Q: What does r2SCAN give for Co2Al (space group Cmmm)?
A: The elastic stiffness C11 is 360 GPa, the elastic stiffness C12 is 60.8 GPa, the elastic stiffness C13 is 138 GPa, the elastic stiffness C22 is 357 GPa, the elastic stiffness C23 is 139 GPa and the elastic stiffness C33 is 279 GPa.

Task: estimate the r2SCAN+U result for Na3NiO3 (space group P-1).
Answer: energy above the ground-state hull 19 meV/atom and crystal density 3.10 g/cm³

Q: What does r2SCAN+rVV10 give for ordered SiSe0.5S1.5 (space group No. 8)?
A: The m_h* along b is 1.2 m_e, the valence-band hole effective mass at an angle of 5° to c is 1.4 m_e and the hole eff. mass (5° from bc-plane normal) is 7.5 m_e.

Task: estimate the r2SCAN result for InLa2Y3 (space group No. 65) (remark: metallic, and in good metals electrons carry most of the heat).
Answer: ratio of bulk modulus to shear modulus 1.69, longitudinal speed of sound 3.42 km s⁻¹, transverse wave speed c_T 1.97 km s⁻¹, average sound velocity 2.18 km s⁻¹, Debye temperature (Θ_D) 203 K and amorphous limit of the lattice thermal conductivity 0.40 W/m·K

Q: What does r2SCAN give for PdPt2Sc (space group No. 123)?
A: The formation energy is -1.04 eV per atom.

Q: What does r2SCAN+rVV10 give for GeLa4Sb2Te (space group No. 10)?
A: The real part of the dielectric constant at a wavelength of 633 nm is 7.2 and the imaginary permittivity ε″ at 633 nm is 8.8.

Q: What does r2SCAN+rVV10 give for Cl4In2NaTl (space group No. 10)?
A: The splitting of the top two valence bands is 1.92 eV.

Q: What does r2SCAN give for AtBiO6Ra (space group No. 149)?
A: The mean net atomic charge of Ra from Bader analysis is 1.74 e, the mean net atomic charge of Bi from Bader analysis is 2.58 e, the mean net atomic charge of At from Bader analysis is 2.73 e and the mean net atomic charge of O from Bader analysis is -1.18 e.